LaPdSi3 (space group I4mm), (112) surface by r2SCAN => surface energy per unit area 1.1 J/m^2
GaSn₂Br₅(100) surface (space group I4/mcm, No. 140) by r²SCAN+rVV10 => surface energy per unit area 0.2 J/m^2
Cs₂WO₄(101) surface (space group Pnma, No. 62) by r2SCAN => surface energy per unit area 0.2 J/m^2
NaTaS₂(0001) surface (space group P6̄m2, No. 187) by r2SCAN (remark: may be polar) => surface energy per unit area 1.1 J/m^2